antiferrodistortive TiSrO$_{3}$, $\mathrm{Cr_{Ti}}$ defect, charge -1, spin 3/2, about C1 symmetry, nucleus: Ti with 6 O at 1.86 to 2.05 Å, 3.84 Å from the atom with the most spin, mean of 3 alike; r²SCAN on HSE06 geometries (remark: some of the distortion may be the host's own; its structure isn't quite that of the measured centre); Voronoi spin population of the atom: 0.020 electrons